1. rhombohedral SrPbF6 (strontium hexafluoroplumbate) in R-3, rhombohedral: DFT (r2SCAN) lowest zone-centre optic mode frequency (negative when imaginary) 89.27 1/cm, ⟨ε_∞⟩ 2.621, n_∞ (orientational average) 1.619, optical birefringence (extraordinary minus ordinary) 0.076